Computed values

Task: estimate the r2SCAN result for a freestanding sheet of MoVPt2Se8 (space group P2, No. 3) (2 layers).
Answer: net magnetic moment μ 0.1 μ_B/atom

Q: What does PBEsol give for L21 MnFe2Al(110) (4.0 Å film) (remark: not the ground state)?
A: The net magnetic moment μ is 0.7 μ_B/atom.

Q: What does PBEsol give for MnFeNi2(11-20) (space group R3m, No. 160) (7.3 Å film) (remark: doubtful)?
A: The net magnetic moment μ is 0.6 μ_B/atom.

Q: What does HSE06 give for NiCu3 (space group P-6m2, No. 187) (remark: doubtful: the run may have ended in a false, metastable or unconverged electronic or spin state)?
A: The net magnetic moment μ is 0.1 μ_B/atom.

Q: What does r2SCAN+rVV10 give for Ru2Co5(10-11) (space group R-3m, No. 166) (11.0 Å film)?
A: The net magnetic moment μ is 1.4 μ_B/atom.

Task: estimate the r2SCAN result for ZnReF6(11-20) (space group R-3, No. 148) (7.8 Å film).
Answer: net magnetic moment μ 0.4 μ_B/atom

Task: estimate the r2SCAN result for Ba2VSe3S (space group P21, No. 4).
Answer: net magnetic moment μ 0.1 μ_B/atom

Task: estimate the r2SCAN+rVV10 result for the (001) surface of FePt2Ni6 (space group C2/m) (14.4 Å film).
Answer: net magnetic moment μ 0.9 μ_B/atom

Q: What does r2SCAN give for FeCo3Pd2(11-20) (space group P-3m1, No. 164) (7.8 Å film)?
A: The net magnetic moment μ is 1.6 μ_B/atom.

Q: What does r2SCAN+SOC give for La3UAs4 (space group Pm-3m) (remark: doubtful: the cells may be in different spin or electronic states, so their differences needn't come from the stated change)?
A: The net magnetic moment μ is 0.3 μ_B/atom.

Task: estimate the r2SCAN result for Mg3Gd2Ni2 (space group Cmmm, No. 65).
Answer: net magnetic moment μ 2.1 μ_B/atom

Task: estimate the optPBE-vdW result for RaCrS2(100) (space group P4/nmm, No. 129) (9.2 Å film).
Answer: net magnetic moment μ 1.0 μ_B/atom